Computed values

Ga replacing Al (next to 10 Al and 3 Co) in Co2Al5 [No. 194] (1 in 20) was studied in DFT-HSE06, where its DOS within ~0.4 eV of EF equals 0.145 states/eV per atom.

Within WC, Au substituting for Nb in NbRu2Al [Fm-3m] (1 in 8) is found to have a DOS within ~0.4 eV of EF of 0.294 states/eV per atom.

Within DFT-PBEsol, YLu5Ru4Ni2 [No. 139] is found to have a DOS within ~0.4 eV of EF of 0.550 states/eV per atom, a G_Hill of 56.86 GPa, a Young's modulus (Voigt–Reuss–Hill average) of 148.1 GPa, a maximum phonon frequency at Γ (simulation cell) of 200.4 cm^-1, an excess enthalpy over a mechanical mixture of P4/mmm Y3Ru2Ni and P4/mmm Lu3Ru2Ni of 3.656 meV atom⁻¹ and a Voigt-Reuss-Hill Poisson ratio ν_VRH of 0.303.

Within vdW-DF-cx, Sc2IrCrO8 [No. 65] is found to have a DOS within ~0.4 eV of EF of 0.479 states/eV per atom, a spin polarization ratio near the Fermi energy of 18.29 % and a largest atomic spin magnetic moment of 1.388 Bohr magnetons.

A neutral vacant C site (site 3 of 3) in Ta5Ti3C8 [No. 12] (32-atom cell) was studied in DFT-r2SCAN, where its DOS within ~0.4 eV of EF equals 0.291 states/eV per atom.

Within DFT-r2SCAN, Mo replacing Fe (next to 4 Fe and 8 Ni) in Fe5Pt2PdNi2 [No. 99] (10% Mo) is found to have a DOS within ~0.4 eV of EF of 0.742 states/eV per atom, a spin polarization ratio near the Fermi energy of -34.48 %, a total magnetization of the cell of 31.34 Bohr magnetons and a largest atomic spin magnetic moment of 3.197 Bohr magnetons.

Hf2Se3 [R-3] was studied in rSCAN, where its DOS within ~0.4 eV of EF equals 0.391 states/eV per atom.

Ba3Ga2Ge2 [No. 71] was studied in DFT-PBEsol, where its DOS within ~0.4 eV of EF equals 0.480 states/eV per atom.

Within DFT-PBEsol, As replacing Sb in CaFe4Sb12 [No. 204] (1 in 24) is found to have a DOS within ~0.4 eV of EF of 0.708 states/eV per atom, a spin polarization ratio near the Fermi energy of -43.36 %, a total magnetization of the cell of 3.896 Bohr magnetons and a largest atomic spin magnetic moment of 0.586 Bohr magnetons.

Within DFT-PBEsol, a neutral Cu vacancy (site 1 of 2) in PtCu6Zn [P4/mmm] (32-atom cell) is found to have a DOS within ~0.4 eV of EF of 0.293 states/eV per atom.

Within r²SCAN+SOC, Pb replacing Sc in AlB2-type ScB2 [No. 191] (6.25% Pb) is found to have a DOS within ~0.4 eV of EF of 0.265 states/eV per atom.

Within HISS, Sc3GaO [P63/mmc] is found to have a DOS within ~0.4 eV of EF of 0.632 states/eV per atom.

Within DFT-r2SCAN, CeMnSi [No. 129] is found to have a DOS within ~0.4 eV of EF of 1.687 states/eV per atom.

Within r²SCAN+rVV10, Zr substituting for Sc (site 2 of 4) in Sc6CoAg2 [Amm2] (1 in 18) is found to have a DOS within ~0.4 eV of EF of 1.269 states/eV per atom.

Within LAK, a neutral vacant Ge site (site 1 of 6) in Ge6SiC [No. 160] (32-atom cell) is found to have a DOS within ~0.4 eV of EF of 0.180 states/eV per atom.

A neutral Ca vacancy in CaZn4Al2 [I4/mmm] (28-atom cell) was studied in HSE03, where its DOS within ~0.4 eV of EF equals 0.298 states/eV per atom.

A neutral Ru antisite on the Pu site in C15 PuRu2 (24-atom cell) was studied in DFT (LDA), where its DOS within ~0.4 eV of EF equals 2.190 states/eV per atom, its spin polarization ratio near the Fermi energy equals 50.91 %, its total magnetization of the cell equals 26.51 Bohr magnetons and its largest atomic spin magnetic moment equals 4.399 Bohr magnetons.

CoRuNi4Cu6 [Cm] was studied in DFT-HSE06, where its DOS within ~0.4 eV of EF equals 0.282 states/eV per atom, its spin polarization ratio near the Fermi energy equals -11.46 % and its largest atomic spin magnetic moment equals 2.270 Bohr magnetons.

Within DFT-PBEsol, Al replacing Ir in Cr3Ir [No. 223] (1 in 8) is found to have a DOS within ~0.4 eV of EF of 1.238 states/eV per atom.

Pt replacing Au in Ta2AuAl [No. 71] (1 in 9) was studied in r²SCAN+D3(BJ)-ATM, where its DOS within ~0.4 eV of EF equals 0.560 states/eV per atom.

Within DFT-PBEsol, Al replacing Pt (site 3 of 4) in WPt9In2 [No. 123] (1 in 18) is found to have a DOS within ~0.4 eV of EF of 0.541 states/eV per atom.

Within DFT-HSE06, Mn5Fe [No. 1] is found to have a DOS within ~0.4 eV of EF of 0.559 states/eV per atom.

A neutral vacant La site (site 1 of 3) in La7Ir3 [No. 186] (40-atom cell) was studied in HISS, where its DOS within ~0.4 eV of EF equals 0.847 states/eV per atom.

Within DFT-r2SCAN, Ti3Co4Ge4 [No. 71] is found to have a DOS within ~0.4 eV of EF of 0.708 states/eV per atom.

AgCu [No. 166] was studied in DFT-HSE06, where its DOS within ~0.4 eV of EF equals 0.232 states/eV per atom.

Ba4MgIn [No. 123] was studied in DFT-r2SCAN, where its DOS within ~0.4 eV of EF equals 0.968 states/eV per atom.

Te replacing S in Ta2NbIn2S6 [No. 5] (1 in 18) was studied in optPBE-vdW, where its DOS within ~0.4 eV of EF equals 0.283 states/eV per atom.

Within rVV10, PdNb2S6 [No. 12] is found to have a DOS within ~0.4 eV of EF of 0.176 states/eV per atom.

A neutral Fe antisite on the Ni site (site 3 of 3) in FePd2Ni5 [No. 55] (32-atom cell) was studied in HISS (remark: doubtful: the cells may be in different spin or electronic states, so their differences needn't come from the stated change), where its DOS within ~0.4 eV of EF equals 0.213 states/eV per atom, its spin polarization ratio near the Fermi energy equals -23.63 % and its total magnetization of the cell equals 36.84 Bohr magnetons.

Within BEEF-vdW, TiRu2NiAl2 [P4mm] is found to have a DOS within ~0.4 eV of EF of 0.416 states/eV per atom.

Ir4CuGa3 [No. 139] was studied in r²SCAN+D3(BJ)-ATM, where its DOS within ~0.4 eV of EF equals 0.334 states/eV per atom.

Within DFT-r2SCAN, V4Ni2Pd [No. 65] is found to have a DOS within ~0.4 eV of EF of 1.036 states/eV per atom and an excess enthalpy over a mechanical mixture of P6/mmm V4Ni3 and P6/mmm V4Pd3 of 7.22 meV atom⁻¹.